At the PBEsol level, YInN2 (R-3m, rhombohedral) (on the lattice of ScInN2) shows a lowest optical phonon at the zone centre (negative if imaginary) of 142.3 cm⁻¹.